Simulation summary

Compound	Space group	Method	Remark	Mixing energy relative to Rb$_2$SiF$_2$Cl$_4$ and K$_2$SiF$_2$Cl$_4$ in the C2/m structure [meV/atom]
KRbSiF2Cl4	Cm	BLYP	doubtful: it includes the strain energy of another functional's geometry	2.265